Task: estimate the PBE+D3(BJ) result for trigonal SnHfS4 (P-3m1, trigonal) (+1.6% biaxial strain parallel to (0001), zero out-of-plane strain).
Answer: mean distance to the nearest neighbour 2.573 Å, shortest distance from Hf to its first shell of neighbours 2.557 Å and longest distance from Hf to its first shell of neighbours 2.557 Å